Computed values

Pb2Sn4ZnHgSe8 [C2/m]
functional: DFT-r2SCAN
remark: doubtful: the cell and its end members may not have kept one structure
energy of mixing ΔE_mix (reference states: PbSn2HgSe4 and PbSn2ZnSe4, both in space group P2/m): 2.341 meV atom⁻¹